With r2SCAN+rVV10, we obtain for methoxo(methyl)bis(methylcyclopentadienyl)hafnium adsorbed on dried amorphous SiO2, with strained, exposed Si and 1.4 free OH per nm² (1.45 nm² cell) (remark: one patch of a glass that a learned potential made; the slab has a lower form) a shortest oxygen–silicon distance, from the molecule to the surface of 1.70 Å, a shortest hafnium–oxygen distance, from the molecule to the surface of 2.38 Å, an adsorption-induced elongation of the molecule's longest-stretched Hf-O bond of 18 % and a Bader charge of the adsorbate of 0.02 e. Calculations on the reaction MoCl5 → MoCl4* + Cl* at a full inhibitor layer of butanethiol (bound by BuSH → C4H9S* + ½ H2; 5.0 per nm²) on Mo(110)-(2×1)-O (0.5 ML, threefold hollow sites) (1.82 nm² surface unit cell) with optB88-vdW//r2SCAN+rVV10 (remark: not checked against measurements; from a constrained structure, not a true saddle) yield an energy of the transition state with respect to the separated reactants of 1.40 eV. With transition-state theory on rev-vdW-DF2//r2SCAN+rVV10, we obtain for the reaction C8H10N* + H2O → PhNMe2 + OH* at a full inhibitor layer of N,N-dimethylaniline (bound by PhNMe2 → C8H10N* + ½ H2; 1.9 per nm²) on Ru(0001) (clean surface) (1.57 nm² supercell, gas pressure 10 Pa) (remark: r2SCAN+rVV10 missed its lab check on layers' densities and losses) a kB T² d ln k_des/dT for the gaseous product at 250 °C of 1.69 eV and a common logarithm of k_des in s⁻¹ for the volatile product at 250 °C of 4.5. Calculations on the reaction Ru(tmm)(CO)3 → Ru(tmm)(CO)2* + CO (Ru(tmm)(CO)3 = tricarbonyl(trimethylenemethane)ruthenium) at a full inhibitor layer of pyridine (bound by pyridine → pyridine*; 1.9 per nm²), less one molecule per cell, on non-crystalline RuO₂ skin on Ru(0001) carrying 3.8 OH groups per nm² (native oxide of ruthenium, modelled) (1.57 nm² supercell, gas pressure 10 Pa) with transition-state theory on optB88-vdW//r2SCAN+rVV10 (remark: not checked against measurements; from a constrained structure, not a true saddle; its electronic state is in doubt; one patch of a glass that a learned potential made; the products lie above the transition state; with estimated vibrations) yield a log10 of the reactive sticking coefficient at 250 °C of -4.8. With transition-state theory on r2SCAN+rVV10, we obtain for the reaction O-H* + Ru(EtCp)2 → O-Ru(EtCp)* + EtCpH (Ru(EtCp)2 = bis(ethylcyclopentadienyl)ruthenium) at a full inhibitor layer of pyridine (bound by pyridine → C5H4N* + H*; 2.0 per nm²), less one molecule per cell, on a-MoO₃ with 4.1 OH/nm² (Mo native oxide model) (1.46 nm² supercell, gas pressure 10 Pa) (remark: not checked against measurements; a structure isn't fully relaxed; from a constrained structure, not a true saddle; one patch of a glass that a learned potential made; with estimated vibrations) an Arrhenius activation energy at 250 °C, relative to the adsorbed state of 1.09 eV, a log10 of the first-order pre-exponential factor for reaction of the adsorbed species in s⁻¹ at 250 °C of 13.2, a common logarithm of the forward reaction rate coefficient (per second, from the adsorbed state) at 250 °C of 2.8, a decadic logarithm of the reverse reaction rate constant, k in s⁻¹, at 250 °C of 11.5 and a log10 of the reactive sticking coefficient at 250 °C of -10.6. Calculations on H2 adsorbed on amorphous Al2O3 with 7.2 OH per nm², carrying the product of O-H* + Ru(acac)2(CO)2 → O-Ru(acac)(CO)2* + Hacac (2.22 nm² supercell, gas pressure 10 Pa) with transition-state theory on HSE06-D3(BJ)//r2SCAN+rVV10 (remark: not checked against measurements; one patch of a glass that a learned potential made; the slab has a lower form) yield a log10 θ_mol,eq (fractional, non-reactive) at 250 °C of -4.5. Calculations on AlCl3 adsorbed on a full inhibitor layer of aniline (bound by aniline → C6H6N* + ½ H2; 5.4 per nm²) on Cu(111) (clean surface) (1.48 nm² supercell, gas pressure 10 Pa) with transition-state theory on rev-vdW-DF2//r2SCAN+rVV10 (remark: not checked against measurements; with estimated vibrations) yield a log10 θ_mol,eq (fractional, non-reactive) at 250 °C of -6.3. With transition-state theory on HSE06-D3(BJ)//r2SCAN+rVV10, we obtain for the reaction Mo(NMe2)3* + H2 → MoH(NMe2)2* + HNMe2 on wurtzite CoO(0001) with 5.7 bridging OH per nm² (a model of cobalt's native oxide), carrying the product of O-H* + Mo(NMe2)4 → O-Mo(NMe2)3* + HNMe2 (1.40 nm² cell, gas at 10 Pa) (remark: not checked against measurements; a higher saddle may lie on the way; the precursor's own reaction is doubtful; the reference surface relaxed to a lower form) an Arrhenius activation energy at 250 °C, relative to the adsorbed state of 0.70 eV, a common logarithm of the forward reaction rate coefficient (per second, from the adsorbed state) at 250 °C of 4.5 and a log10 of the reactive sticking coefficient at 250 °C of -8.5.